First-principles data

RPBE predicts that a regular Si-O bond near the interface of Al2O3 on 4H-SiC(0001) (0.0 Å into the amorphous Al2O3 from interface 1, the Si face, (0001), of 4H-SiC against Al2O3, total charge 0, reaction: Si-O + H2 → Si-H + H-O) (remark: one path at one site in one model; not checked against measurements) has an initial-state energy, EIS, with the lone neutral site and H2 in the gas phase as the energy zero of 1.07 eV, a relative energy of the transition state (zero: separated neutral site and H2 gas molecule) of 3.27 eV and a final-state energy, EFS, with the bare neutral site and H2 in the gas phase as the energy zero of 2.31 eV.